Simulation summary

r²SCAN with spin-orbit coupling predicts that zinc telluride (R3m) has a spin splitting at the top of the valence band with the r2SCAN meta-GGA of 0.000 meV, a r²SCAN linear spin-splitting constant α_VBM of 0.00 eV Å, a r2SCAN Rashba fraction of the VBM spin texture of 0.00 %, a CBM spin splitting (r2SCAN) of 0.000 meV and a linear spin-splitting coefficient at the conduction band minimum (r2SCAN) of 0.03 eV Å.